{"formula": "Cs₂NpBr₄Cl₂", "sg": "C2/m, monoclinic", "xc": "r²SCAN+U", "Np–Cl nearest-neighbor distance [Å]": 2.60, "Np–Br nearest-neighbor distance [Å]": 2.78, "Cs–Cl nearest-neighbor distance [Å]": 3.80}
{"formula": "RhIrPd₂ intermetallic", "sg": "R3m, rhombohedral", "xc": "r²SCAN", "Rh 4d orbital occupancy per atom": 8.1, "DOS-weighted average of E − E_F over occupied Rh 4d states [eV]": -3.09, "Ir 5d orbital occupancy per atom": 7.8, "DOS-weighted average of E − E_F over occupied Ir 5d states [eV]": -3.74, "Pd 4d orbital occupancy per atom": 9.2, "DOS-weighted average of E − E_F over occupied Pd 4d states [eV]": -2.81}
{"formula": "sodium neodymium gallium selenide (NaNdGa₄Se₈)", "sg": "Fddd, orthorhombic", "xc": "HSE06", "remark": "4f levels left out", "computed E_gap [eV]": 2.39}
{"formula": "Fe3Pt4Ga", "sg": "Pmmm", "xc": "r²SCAN", "ΔE_f [eV/atom]": -0.40}